{"compound": "ScN", "system": "slab cut parallel to the (001) plane, t ≈ 14 Å, outermost Sc atoms replaced with Al", "method": "DFT-PBE", "theoretical bandgap energy [eV]": 0.24}
{"compound": "RbBSe3", "space_group": "P21/c", "system": "(001) surface, 11.9 Å film", "method": "DFT-PBEsol", "theoretical bandgap energy [eV]": 1.56}